Computed values

1. (001) rock-salt indium monotelluride surface, 12.6 Å thick: r2SCAN+SOC surface energy 0.22 J/m²
2. (001) ordered Hf$_{0.5}$Ti$_{0.5}$Si$_2$ surface (space group P2/c, monoclinic), 9.0 Å thick: PBEsol work function φ 4.71 eV
3. Pt1 Te1 (space group R$\bar{3}$m, rhombohedral), N$_{\mathrm{i}}^{0}$, 28-atom supercell: vdW-DF-cx mean density of states in a window of roughly ±0.4 eV centred on E$_F$ 0.447 states/eV per atom
4. (110) fluorite-type platinum dialuminide surface, 12.6 Å thick: PBE average nearest-neighbour interatomic distance 2.537 Å, distance between the top and bottom atomic planes of the slab 10.34 Å, min. internuclear distance 2.521 Å
5. Ga1 In2 N3 (space group P3m1, trigonal), Sn$_{\mathrm{In}}$ (site 4 of 4), on 1 of 12 sublattice sites: PBEsol theoretical E$_{LUMO}$ − E$_{HOMO}$ 0.000 eV
6. Ga2 Li1 Pd1 (space group Fm$\bar{3}$m, cubic), Pd$_{\mathrm{Ga}}^{0}$, 32-atom simulation cell, with respect to the elemental phases: SevenNet-l3i5 (machine-learned potential) energy of formation -0.55 eV
7. (110) Cl3 H1 Rb4 surface (space group P4/mmm, tetragonal), 9.7 Å thick: PBE+D3(BJ) theoretical band gap 3.03 eV
8. CuCl (copper(I) chloride), (110) thin film, approximately 9 Å thick, with F on the outermost Cl sites: PBE+D3(BJ) ionization energy 4.75 eV